1. Pca2_1 ZrO2 (001) slab in vacuum (6 cation layers), c as the polar axis, biaxial strain of -1.5%, no adsorbates, positive and negative faces defined by the unrelaxed slab's polarization: r2SCAN+rVV10 (remark: not checked against measurements; the film left that phase as it relaxed, and what it became depends on the search) excess stress per surface in the direction of the 4.99 Å cell edge (positive values tensile) 3.66 N/m, excess stress per surface transverse to the 4.99 Å cell edge (positive values tensile) 12.44 N/m, excess shear stress per face along the 4.99 Å cell edge (absolute value) 5.88 N/m